{"compound": "DyCoGa5 (100) surface", "space_group": "P4/mmm", "system": "terminated by a half-occupied layer of Ga, with DyCoGa2 beneath", "method": "r²SCAN", "work function φ [eV]": 4.38}
{"compound": "Hf3Ni4Sb4 (101) surface", "space_group": "I-42m", "system": "Ni-terminated, with HfSb and Ni beneath", "method": "r²SCAN", "work function φ [eV]": 4.06}
{"compound": "La2MnIr3 (01-12) surface", "space_group": "R-3m", "system": "MnIr-terminated, with La beneath", "method": "r²SCAN", "work function φ [eV]": 3.73}
{"compound": "LuNb6Cl18 (10-11) surface", "space_group": "R-3", "system": "Cl-terminated, with 2 Cl beneath", "method": "r²SCAN+rVV10", "work function φ [eV]": 5.54}
{"compound": "Eu2AuGe3 (001) surface", "space_group": "Fmmm", "system": "AuGe-terminated, with 2 Ge beneath", "method": "r²SCAN", "work function φ [eV]": 4.79}
{"compound": "Sc7AsS5 (001) surface", "space_group": "Cmcm", "system": "terminated by a half-occupied layer of S, with Sc beneath", "method": "r²SCAN", "work function φ [eV]": 3.93}
{"compound": "Y2MgGe2", "space_group": "P4/mbm", "system": "(001) surface, ending in 2 Y over MgGe2", "method": "r²SCAN", "work function φ [eV]": 3.53}
{"compound": "Y5Ir3", "space_group": "P63/mcm", "system": "(0001) surface, ending in 2 Y over Y3Ir3", "method": "r²SCAN", "work function φ [eV]": 2.62}
{"compound": "Ir3Se8 (11-20) surface", "space_group": "R-3", "system": "Se-terminated, with Se and Ir2Se2 beneath", "method": "r²SCAN", "work function φ [eV]": 5.37}
{"compound": "Sc4In3Al (001) surface", "space_group": "P4/mmm", "system": "In-terminated, with Sc, In, Sc and In beneath", "method": "r²SCAN", "work function φ [eV]": 4.12}
{"compound": "Bi6MgNb3O18", "space_group": "P1", "system": "(100) surface, ending in O over Bi, O and NbO2", "method": "r²SCAN", "work function φ [eV]": 6.35}
{"compound": "ZrAl3-type MnPd3 (114) surface", "system": "MnPd3-terminated, with MnPd3 beneath", "method": "r²SCAN", "work function φ [eV]": 4.76}
{"compound": "Y3Cu4Ge4 (001) surface", "space_group": "Immm", "system": "terminated by a half-occupied layer of Y, with 2 Cu beneath", "method": "r²SCAN", "work function φ [eV]": 3.29}
{"compound": "CoIr4", "space_group": "I4/m", "system": "(101) surface, ending in Ir over Ir, Ir and Ir", "method": "r²SCAN", "work function φ [eV]": 5.20}
{"compound": "Ti2P (0001) surface", "space_group": "P-62m", "system": "Ti3P2-terminated, with Ti3P beneath", "method": "r²SCAN", "work function φ [eV]": 3.78}
{"compound": "LaPdSnGe (001) surface", "space_group": "Cmcm", "system": "LaPdSnGe-terminated, with LaPdSnGe beneath", "method": "r²SCAN", "work function φ [eV]": 3.97}